Q: What does DFT (LDA) give for CdPb$_{3}$S$_{2}$Se$_{2}$ [R3m]?
A: The hole conductivity effective mass (directional harmonic mean) is 0.294 m0.

Task: estimate the PET-MAD-S 1.6 (machine-learned potential) result for K3LuH2F4 [C2/m].
Answer: lowest zone-center optical phonon frequency (negative if imaginary) 77.49 cm-1